DFT results

Formula, System, Functional, Remark, Result
a 4-layer stack of MoSe2 in AbA BcB CaC AcA stacking, "sites lettered from the bottom, anions in capitals", optB86b-vdW, not checked against measurements, valence band maximum with respect to the top-surface vacuum level -5.231 eV; conduction band edge E_c relative to the vacuum level on the upper side -4.273 eV
a parallel bilayer of HfSe2 on ZrSe2 in AbC BcA stacking, "sites lettered from the bottom, anions in capitals, strained to a common lattice", HSE06 on r²SCAN+rVV10 geometries, not checked against measurements, "VB edge position at Γ relative to E_vac on the upper side -6.097 eV; layer 1 contribution to the VBM (layers counted from the bottom) 72 %; layer 2 contribution to the VBM (layers counted from the bottom) 28 %; conduction band minimum at M relative to the top vacuum level -5.045 eV; layer-resolved CBM weight (layer 1, numbered bottom to top) 84 %; layer-resolved CBM weight (layer 2, numbered bottom to top) 16 %"
monolayer SnSe (SnS type), "with +1% biaxial strain applied, after relaxing an initially polar structure", HSE06 on r²SCAN+rVV10 geometries, not checked against measurements, valence band maximum relative to the vacuum above (at 0.78 of the way from Γ to X) -4.860 eV; conduction band minimum at 0.80 of the way along Γ–Y relative to the top vacuum level -3.120 eV
a 4-layer stack of WSe2 in AbA BcB CaC AcA stacking, "sites lettered from the bottom, anions in capitals", r²SCAN+rVV10, not checked against measurements, VB edge position at Γ relative to E_vac on the upper side -5.108 eV; layer 1 contribution to the VBM (layers counted from the bottom) 5 %; layer 2 contribution to the VBM (layers counted from the bottom) 32 %; layer 3 contribution to the VBM (layers counted from the bottom) 48 %; layer 4 contribution to the VBM (layers counted from the bottom) 15 %; conduction band minimum at 0.53 of the way along Γ–K relative to the top vacuum level -3.832 eV